Simulation summary

1. clean monoclinic ZrO₂(1̄11) slab, surface Zr atom (bonded to 6 O, and to N of the adsorbate; 0.9 Å below the adsorbate-free surface's top heavy atom; one of 2 alike) beside intact adsorbed Ti(NMe2)4, 0.75 nm⁻² coverage: r2SCAN on r2SCAN+rVV10 geometries ground-state QTAIM charge of Zr 2.63 e, final-state partial charge on Zr from Bader analysis, including the charge of the core hole 2.65 e, difference between the highest and lowest initial-state Zr 3d5/2 shifts of like atoms 0.18 eV
2. clean GaAs(110) slab, Zr atom (bonded to 4 Cl, and to 2 As and Ga of the surface) of intact adsorbed ZrCl4, 0.74 nm⁻² coverage: r2SCAN on r2SCAN+rVV10 geometries (remark: less sure, as electrons probably drifted into a level that the hole pulls down) final-state partial charge on Zr from Bader analysis, including the charge of the core hole 2.09 e, extra electrons in the adsorbate's Bader volumes with the core hole relative to the ground state (overestimate of charge transfer) 0.62
3. HfZrO₄ [Pc, monoclinic], C-for-O substitution next to a Sc-for-Hf substitution, ferroelectric orthorhombic phase with alternating (001) planes of Hf and Zr, q = +1, at the O site neighboring 2 Hf at 2.04–2.13 Å and 1 Zr at 2.17 Å: r²SCAN (remark: the ground state's spin is unsure) net atomic charge from Bader analysis for one Zr atom 3.2 Å from the center of the defect 2.50 e, average Bader charge of 3 O atoms 3.3 Å from the defect center -1.34 e, net atomic charge from Bader analysis for one Zr atom 3.3 Å from the center of the defect 2.63 e, net atomic charge from Bader analysis for one O atom 3.6 Å from the center of the defect -1.34 e, net atomic charge from Bader analysis for one O atom 3.7 Å from the center of the defect -1.33 e, net atomic charge from Bader analysis for one Zr atom 3.9 Å from the center of the defect 2.67 e
4. hexagonal VN [P6̄m2, hexagonal], Zr-for-vanadium substitution: r²SCAN q_Bader(Zr) 1.91 e, μ(Zr) 0 Bohr magnetons, trace of the relaxation volume tensor 8.3 Å^3, minimum Zr-N distance 2.15 angstrom, minimum Zr-V distance 2.68 angstrom